Calculated properties

[HSE06 on r2SCAN geometries] SiGe (F-43m) with Sb on 1.56% of the Si sites (3.7×10²⁰ cm⁻³), ordered alloy, periodic array of neutral dopants, at the undoped r2SCAN lattice, no spin-orbit coupling (remark: not checked against measurements): Fermi-surface band velocity as a fraction of the undoped band's, corrected for folding by the dopant superlattice = 1, unfolded spectral weight at the Fermi level = 97 %, Sb-projected weight of the band at EF = 3.4 %, percentage contribution of the replaced atom to the undoped band at the Fermi level = 0.7 %
[HSE06 on r2SCAN geometries] bulk Si (Fd-3m) containing Bi_Si defects at a site fraction of 1.85% (9.2×10²⁰ cm⁻³), periodic array of neutral dopants, at the undoped r2SCAN lattice, no spin-orbit coupling (remark: not checked against measurements): Fermi-surface band velocity as a fraction of the undoped band's, corrected for folding by the dopant superlattice = 1, unfolded spectral weight at the Fermi level = 94 %, Bi-projected weight of the band at EF = 5.5 %, percentage contribution of the replaced atom to the undoped band at the Fermi level = 1.9 %
[r2SCAN] bulk Ge (Fd-3m) containing N_Ge defects at a site fraction of 0.463% (2.0×10²⁰ cm⁻³), periodic array of neutral dopants, at the undoped r2SCAN lattice, no spin-orbit coupling, conduction band edge taken at L (remark: not checked against measurements): v_doped/v_undoped (conduction band velocity, supercell folding corrected, at the filling level for one electron per dopant) = 0.79, unfolded conduction band (CB) weight at the Fermi level for an electron density equal to the dopant density = 77 %, N contribution to the conduction band at the energy reached by filling it with one electron per dopant = 1.8 %, host CB weight on the substitution site before doping (at EF for one electron per dopant) = 0.5 %
[TASK on r2SCAN geometries] InAs (F-43m) with Mg on 6.25% of the In sites (1.1×10²¹ cm⁻³), periodic array of neutral dopants, at the undoped r2SCAN+rVV10 lattice, no spin-orbit coupling (remark: not checked against measurements): Fermi-surface band velocity as a fraction of the undoped band's, corrected for folding by the dopant superlattice = 0.94, unfolded spectral weight at the Fermi level = 97 %, Mg-projected weight of the band at EF = 0.6 %, percentage contribution of the replaced atom to the undoped band at the Fermi level = 1.6 %